First-principles data

- Rb3OI (Pm-3m), Se atom occupying an I lattice site, on 1 of 8 sublattice sites: MACE-MPA-0 (machine-learned potential) substitution energy E_sub 0.10 eV
- Ti3Ta2Al2C3 (R3m), Sn atom occupying an Al lattice site (next to 6 Al, 3 Ta and 3 Ti), on 1 of 8 sublattice sites: SevenNet-l3i5 (machine-learned potential) substitution energy E_sub 0.26 eV
- Si5C (P2/m), As substituting for C, 1 in 4: DFT-PBEsol substitution energy E_sub -1.16 eV
- ZrTiNi2Ge4 (P4mm), As substituting for Ge (site 1 of 3), 1 in 16: DFT-PBEsol substitution energy E_sub -0.28 eV
- ZrSn3S6Se2 (P3m1), Sb atom occupying a Se lattice site (next to 3 Zr), on 1 of 6 sublattice sites: SevenNet-l3i5+D3(BJ) (machine-learned potential) substitution energy E_sub 1.90 eV
- Ag2In2GeSe6 (Cc), vanadium atom occupying a Ge lattice site, on 1 of 4 sublattice sites: r2SCAN+D3(BJ) (remark: doubtful: it includes the strain energy of another functional's geometry) substitution energy E_sub -0.70 eV
- Hf5Ga (Cmmm), Li substituting for Ga, 1 in 6: DFT (r2SCAN) substitution energy E_sub 2.07 eV
- Sr2Pd3InGe4 (C222), Sb atom occupying a Ge lattice site (site 2 of 3), on 1 of 12 sublattice sites: DFT (r2SCAN) substitution energy E_sub -0.09 eV
- kesterite-type CZGeS, Ti atom occupying a Zn lattice site, on 1 of 4 sublattice sites: DFT (r2SCAN) substitution energy E_sub -0.39 eV
- GeAs2Te4 (R-3m), I atom occupying a Te lattice site (6-fold site), on 1 of 16 sublattice sites: MACE-MPA-0 (machine-learned potential) (remark: doubtful: it includes the strain energy of another functional's geometry) substitution energy E_sub 0.04 eV
- Cd4Hg2Se3Te3 (P3m1), Ag atom occupying a Hg lattice site (next to 1 Se and 3 Te), on 1 of 6 sublattice sites: DFT-PBEsol substitution energy E_sub 0.52 eV
- Mg4Ag2Cu (R-3m), Al atom occupying a Mg lattice site (11-fold site), on 1 of 16 sublattice sites: DFT-PBEsol substitution energy E_sub -0.02 eV
- reidite (zirconium(IV) silicate), As atom occupying an O lattice site, on 1 of 16 sublattice sites: N12 (remark: doubtful: it includes the strain energy of another functional's geometry) substitution energy E_sub 9.07 eV
- Si (Ia-3), Cd substituting for Si, 1 in 64: PET-OMat-S (machine-learned potential) substitution energy E_sub 1.28 eV
- Ga3PAsSb (P3m1), Ge atom occupying a P lattice site (site 1 of 2), on 1 of 8 sublattice sites: N12 substitution energy E_sub 0.79 eV
- diarsenic pentasulfide (As2S5) (Fdd2), Se atom occupying a S lattice site (next to 2 As), on 1 of 30 sublattice sites: AM05 (remark: doubtful: it includes the strain energy of another functional's geometry) substitution energy E_sub 0.00 eV
- iridium monoboride (IrB) (Cmcm), Cu atom occupying an Ir lattice site, on 1 of 16 sublattice sites: DFT-PBEsol substitution energy E_sub 2.27 eV
- ordered Hf0.5Zr0.5Ga3 (P4/mmm), Sn atom occupying a Ga lattice site (next to 8 Ga and 4 Hf), on 1 of 24 sublattice sites: r2SCAN+rVV10 (remark: doubtful) substitution energy E_sub 1.11 eV
- MgSc2Au4Al (R-3m), Sn substituting for Mg, 1 in 4: r2SCAN+D3(BJ)-ATM (remark: doubtful: it includes the strain energy of another functional's geometry) substitution energy E_sub 0.52 eV
- Au2GaTe3 (Cc), Br atom occupying a Te lattice site (site 3 of 3), on 1 of 18 sublattice sites: MACE-MPA-0 (machine-learned potential) substitution energy E_sub -0.65 eV
- Fe3CoSi4 (R3), Cu substituting for Fe, 1 in 12: PET-OMat-S (machine-learned potential) substitution energy E_sub 0.83 eV
- LaZrNi4Ga2 (P-6m2), Pb substituting for Ga, 1 in 8: hybrid DFT (HSE06) substitution energy E_sub 1.17 eV
- Hf2AuN (P63/mmc), In atom occupying an Au lattice site, on 1 of 8 sublattice sites: DFT (r2SCAN) substitution energy E_sub 0.19 eV
- Mg2CdHgTe4 (I-4), P atom occupying a Te lattice site, on 1 of 16 sublattice sites: DFT (r2SCAN) substitution energy E_sub 1.84 eV
- stannite CZGeSe (I-42m), Sb atom occupying a Ge lattice site, on 1 of 4 sublattice sites: r2SCAN+SOC substitution energy E_sub 1.03 eV
- NbTe4 (C2/c), Ba substituting for Nb, 1 in 6: DFT-PBEsol substitution energy E_sub -0.17 eV
- TiRhCo4 (F-43m), Zr atom occupying a Ti lattice site, on 1 of 4 sublattice sites: DFT-PBEsol substitution energy E_sub -0.22 eV
- LaAuO (P4/nmm), Zn atom occupying an Au lattice site, on 1 of 16 sublattice sites: DFT-PBEsol substitution energy E_sub 0.31 eV
- Pb3S2Se (C2/c), As atom occupying a Se lattice site, on 1 of 6 sublattice sites: hybrid DFT (HSE06) (remark: doubtful) substitution energy E_sub 1.88 eV
- Yb3InC (Pm-3m), Mg substituting for In, 1 in 8: BEEF-vdW substitution energy E_sub 0.79 eV
- ordered HgS0.125Te0.875 (Fmm2), Ag atom occupying a Hg lattice site (site 2 of 4), on 1 of 16 sublattice sites: r2SCAN+rVV10 (remark: doubtful: it includes the strain energy of another functional's geometry) substitution energy E_sub 0.47 eV
- NbWV2O8 (Cm), F atom occupying an O lattice site (site 4 of 8), on 1 of 24 sublattice sites: DFT (r2SCAN) substitution energy E_sub 0.14 eV